the Ca-Zn-Ga compound Ca<sub>3</sub>Zn<sub>2</sub>Ga [No. 123] was studied in r²SCAN, where its width of the hyperbolic region equals 0.00 eV and its mean imaginary part of the interband dielectric function from 800 to 2500 nm equals 21. the Y-Cu-Au compound Y<sub>3</sub>CuAu<sub>2</sub> [No. 164] was studied in r²SCAN, where its width of the hyperbolic region equals 0.00 eV and its mean imaginary part of the interband dielectric function from 800 to 2500 nm equals 30. calcium palladium zinc germanide (Ca<sub>2</sub>Pd<sub>4</sub>ZnGe<sub>3</sub>) [No. 115] was studied in r²SCAN, where its width of the hyperbolic region equals 0.00 eV and its mean imaginary part of the interband dielectric function from 800 to 2500 nm equals 34. Within r²SCAN, calcium platinum bismuth phosphide (CaPt<sub>7</sub>Bi<sub>2</sub>P<sub>2</sub>) [No. 139] is found to have a width of the hyperbolic region of 0.00 eV and a mean imaginary part of the interband dielectric function from 800 to 2500 nm of 41. Within r²SCAN, Mg2ZnGa [Amm2] is found to have a width of the hyperbolic region of 0.32 eV and a mean imaginary part of the interband dielectric function from 800 to 2500 nm of 19. the Sr-Pd-Au compound Sr<sub>3</sub>PdAu<sub>2</sub> [No. 65] was studied in r²SCAN, where its width of the hyperbolic region equals 0.00 eV and its mean imaginary part of the interband dielectric function from 800 to 2500 nm equals 8.9. Ca2Pt4InGa3 [P-4m2] was studied in r²SCAN, where its width of the hyperbolic region equals 0.00 eV and its mean imaginary part of the interband dielectric function from 800 to 2500 nm equals 46. calcium zinc germanide (Ca<sub>2</sub>Zn<sub>5</sub>Ge<sub>3</sub>) [No. 115] was studied in r²SCAN, where its width of the hyperbolic region equals 0.00 eV and its mean imaginary part of the interband dielectric function from 800 to 2500 nm equals 32. Within r²SCAN, the Zr-Ir-Zn compound Zr<sub>3</sub>Ir<sub>2</sub>Zn [No. 123] is found to have a width of the hyperbolic region of 0.00 eV and a mean imaginary part of the interband dielectric function from 800 to 2500 nm of 37. Within r²SCAN, barium cadmium fluoride (BaCd<sub>2</sub>F<sub>7</sub>) [No. 139] is found to have a width of the hyperbolic region of 0.00 eV and a mean imaginary part of the interband dielectric function from 800 to 2500 nm of 3.2. Within r²SCAN, the La-Ni-Pd-Cu compound La<sub>2</sub>NiPdCu [No. 11] is found to have a width of the hyperbolic region of 0.00 eV and a mean imaginary part of the interband dielectric function from 800 to 2500 nm of 39. Within r²SCAN, the Mg-Ag-Ga compound Mg<sub>3</sub>Ag<sub>3</sub>Ga<sub>8</sub> [No. 71] is found to have a width of the hyperbolic region of 0.00 eV and a mean imaginary part of the interband dielectric function from 800 to 2500 nm of 51.